Simulation summary

Formula; Space group; Case; Method; Result; observed
γ-WO3; -; -; DFT (r2SCAN); "mass per unit volume 7.18 g/cm^3; formation energy ΔE_cp relative to the most competing phases -48 meV atom⁻¹; E_coh 6.44 eV/atom"; density = 7.2 g/cm³ (monoclinic), cohesive energy = 2439.8 kJ/mol, or 6.3217 eV per atom (enthalpy of atomisation at 298.15 K)
OsMo2Te4 (osmium molybdenum telluride); P-1; -; r2SCAN+rVV10; heat of formation -0.28 eV/atom; -
Pd5P8S2; P21/c; -; r2SCAN+rVV10; heat of formation -0.49 eV/atom; -
Bi2Te (bismuth telluride); P-3m1; -; r2SCAN+rVV10, from the Fermi surface; mean free-carrier plasma frequency ω_pl 0.93 eV; -
Se2S; C2; wavelength: 405, thickness: 500, diameter: 20, bias: 1.2, gap: HSE06, bands: semilocal; AMSET (on r2SCAN's bands); "electron mobility (μ_e) in the PD 94.1 cm²/Vs; mobility μ_p of holes in the photodiode material 45.7 cm²/Vs"; -
Ti2PoO6; C2/c; -; r2SCANh; static relative permittivity 43.3; -
W2N3; P63/mmc; -; rev-vdW-DF2; net magnetic moment μ 0.00 μB per atom; -
BaBeI4 (barium beryllium iodide); Pnma; -; hybrid DFT (HSE06); theoretical electronic band gap 4.43 eV; -